Calculated properties

| formula | system | theory | Ge-F distance at the transition state (a bond that the reaction forms) [Å] | O-H distance at the transition state (a bond that the reaction forms) [Å] | Ge-H distance at the transition state (a bond that the reaction forms) [Å] | fluorine–hydrogen separation in the transition state for the bond that breaks [Å] | oxygen–hydrogen separation in the transition state for the bond that breaks [Å] | scissile Ge–Ge bond length in the transition-state geometry [Å] |
|---|---|---|---|---|---|---|---|---|
| Ge(111), with one H on each top Ge atom | etch step (*Ge)GeBr3 + HF(g) + H2O(g) → *GeH + GeBr3F(g) + H2O(g) (HF breaking the last Ge-Ge back bond, with H2O as the proton's relay), 1.25 nm² cell | r²SCAN+rVV10 | 1.86 | 0.99 | 1.88 | 1.73 | 1.38 | 2.92 |